SrAlSiH (No. 156) | perturbation theory for phonon-assisted absorption (PBEsol, moved to HSE06's band edges) | phonon-assisted absorption coefficient just above the gap: 129.9 per cm | phonon-assisted absorption coefficient 0.2 eV above the gap at 10 K: 57.5 per cm